DFT results

HISS run on Al3Au4La in P4/mmm, no. 123, lattice fixed to that of LaAu4Ga3 finished: computed band gap = 0.00 eV